Computed values

When atomic O_ads on the (111) face of cubic Ir in Fm-3m (O* on the hcp site in the middle of the terrace (CN = 3 to terrace Ir), one adsorbate per 8.1 Å step length, non-reconstructed (332) vicinal slab, 12.5 Å terraces, close-packed B-step with a triangular microfacet) is calculated with GGA-PBEsol (remark: not checked against measurements; on a coarse k-mesh; may be a saddle), the relative energy (lowest-energy mid-terrace site set to zero) is 0.16 eV.